Computed values

We ran r2SCAN on Ca6Mg3Al (space group P21/m) (remark: metallic, and in good metals electrons carry most of the heat) and found that its Pugh's ratio B/G is 2.08, its longitudinal speed of sound is 4.78 km/s, its shear wave velocity is 2.59 km/s, its average elastic wave velocity vm is 2.89 km/s, its Debye temperature is 270 K and its glass limit of κ_lat is 0.55 W/mK.

We ran r2SCAN on SrPd2As (space group Pnma) and found that its reflectance (λ = 450 nm) is 46 %, its reflectance (λ = 550 nm) is 42 %, its reflectance (λ = 633 nm) is 44 % and its reflectance (λ = 650 nm) is 44 %.

When Hf2MnZn (space group P4/mmm) is calculated with r2SCAN, the magnetic polarization J is 0.30 T and the electron spin polarisation at εF is -38 %.

When Mg2AgGa3 (space group Pmm2) is calculated with r2SCAN, the reflectance (λ = 450 nm) is 79 %, the reflectance (λ = 550 nm) is 80 %, the reflectance (λ = 633 nm) is 80 % and the reflectance (λ = 650 nm) is 80 %.

We ran HSE06 on Cs2TbYS4 (space group P-3m1) (remark: 4f levels left out) and found that its calculated VBM–CBM gap is 3.09 eV.

When Na3MoO4Cl (space group P4/nmm) is calculated with r2SCAN, the CBM effective mass is 3.00 mₑ.

When Fe2Rh3Pd2 (space group Cmmm) is calculated with r2SCAN, the electric field gradient Vzz at Fe is 1.84 ×10²¹ V/m², the Fe quadrupolar asymmetry parameter ηQ is 0.02, the electric field gradient Vzz at Pd is 3.70 ×10²¹ V/m², the Pd quadrupolar asymmetry parameter ηQ is 0.22, the size of the Pd NMR quadrupolar coupling CQ is 59.1 MHz and the highest ν_NQR(Pd) is 17.6 MHz.

When β-La2WO6 (space group P2_12_12_1) is calculated with r2SCAN, the n(La 5d) per atom summed over filled states is 1.1, the mean energy of the filled lanthanum 5d states measured from the valence band edge is -2.44 eV, the n(La 4f) per atom summed over filled states is 0.2, the mean energy of the filled lanthanum 4f states measured from the valence band edge is -1.38 eV, the n(W 5d) per atom summed over filled states is 3.0 and the mean energy of the filled tungsten 5d states measured from the valence band edge is -4.06 eV.

We ran r2SCAN on Y2CoPdAl4 (space group Amm2) and found that its bulk modulus K is 95 GPa.

When RhPt2Bi4 (space group C2/m) is calculated with r2SCAN, the ΔEf is -0.26 eV atom⁻¹.

When ScAgSn (space group P-62m) is calculated with r2SCAN, the unscreened plasma energy of the conduction electrons is 1.58 eV, the lowest bare plasma energy over all polarisations is 1.31 eV, the lowest-energy plasmon is 12.97 eV, the solar absorptivity of the opaque material is 48 %, the daylight transmittance of a 10 nm film is 23 % and the spectral extent of optical hyperbolicity is 0.00 eV.

We ran r2SCAN on CaPtZn2 (space group Cmcm) and found that its cell volume per atom is 18.9 A^3/atom.